| compound | symmetry | system | functional | bulk modulus B_0 [GPa] |
|---|---|---|---|---|
| Ti2Hf2C3 | C2/m, No. 12 | - | r²SCAN | 195 |
| HfSc3Si8 | Pmm2, No. 25 | - | r²SCAN | 102 |
| Ga2Ag2Te3S | C2, No. 5 | - | r2SCAN+rVV10 | 50 |
| SmK2F5 | Pnma, No. 62 | - | r²SCAN | 39 |
| La2ZnTiO6 | P21/c | - | r2SCAN+rVV10 | 171 |
| InCuSiTe4 | I-4, No. 82 | - | r²SCAN | 32 |
| YNi3P2 | Pmmn | - | r²SCAN | 170 |
| AgFeV2O7 | P-1 | - | r2SCAN+U | 90 |
| Ag4HgGe2S7 | Cc | - | r2SCAN+rVV10 | 54 |
| PtGe7Te16 | I-4, No. 82 | - | r2SCAN+rVV10 | 24 |
| HfY2N3 | P-3m1, No. 164 | - | r²SCAN | 204 |
| SnNiLi2O4 | P2/m, No. 10 | - | r2SCAN+U | 118 |
| SnZn2Hf | P4/mmm, No. 123 | - | r2SCAN+rVV10 | 110 |
| TiGaSi | Cmcm | - | DFT-LDA | 137 |
| Fe2USi2 | I4/mmm, No. 139 | spin polarization neglected | r²SCAN | 197 |
| CdSb2 | I4122, No. 98 | - | r2SCAN+rVV10 | 36 |